Simulation summary

| Crystal | Space group | Functional | Result |
|---|---|---|---|
| NaRh(CO3)2 | R-3 | DFT-r2SCAN | in-plane (ab) electron effective mass 5.0 m₀; electron effective mass along c 22 m₀ |
| Mg<sub>2</sub>InVO<sub>6</sub> | R3, No. 146 | DFT-r2SCAN | in-plane (ab) electron effective mass 2.5 m₀; electron effective mass along c 4.1 m₀ |
| Cs<sub>2</sub>AgCuCl<sub>4</sub> | Fddd, No. 70 | r2SCAN+rVV10 | electron effective mass along a 0.43 m₀; electron effective mass along [010] 0.43 m₀; electron effective mass along c 0.48 m₀ |
| AcCdIO<sub>6</sub> | P312, No. 149 | DFT-r2SCAN | in-plane (ab) electron effective mass 0.50 m₀; electron effective mass along c 0.52 m₀ |
| Li<sub>2</sub>AgSnF<sub>8</sub> | Cmmm, No. 65 | DFT-r2SCAN | electron effective mass along a 20 m₀ |
| Ca<sub>10</sub>V<sub>6</sub>O<sub>25</sub> | P-3, No. 147 | DFT-r2SCAN | in-plane (ab) electron effective mass 6.6 m₀; electron effective mass along c 14 m₀ |
| LaAs<sub>5</sub> | P2<sub>1</sub>/m, No. 11 | DFT-r2SCAN | electron effective mass along [010] 0.34 m₀; electron effective mass at 10° from c* 0.36 m₀; electron mass 10° off the a-axis 3.6 m₀ |
| Sn<sub>2</sub>SCl<sub>2</sub> | P2<sub>1</sub>/m, No. 11 | r2SCAN+rVV10 | electron effective mass along [010] 0.37 m₀; electron effective mass along a 0.49 m₀; effective mass of electrons along the ab-plane normal 10 m₀ |